Simulation summary

At the SCAN level, rhombohedral SnTiPbSrO6 (R3m) (remark: doubtful: it includes the strain energy of another functional's geometry) shows a mixing enthalpy with respect to R3m Pb2TiSnO6 and R3m Sr2TiSnO6 of 4.311 meV atom⁻¹.